Compound; Case; Method; Remark; ΔrE for separately adsorbed species [eV]
bond-breaking step N₂H₄* → NH₂NH* + hydrogen adatom on molybdenum (110) with a preadsorbed NH density of 12.5 nm⁻²; 1.12 nm² surface supercell; r²SCAN+rVV10//rev-vdW-DF2; not checked against measurements; -0.53
reaction Ru(Me-amd)2(CO)2* + H* → Ru(Me-amd)(CO)2* + HMe-amd* on Ru(10-15); HMe-amd: N,N'-dimethylacetamidine, Me-amd: N,N'-dimethylacetamidinate; r²SCAN+rVV10//rev-vdW-DF2; this method puts whole depositions too far uphill; -1.14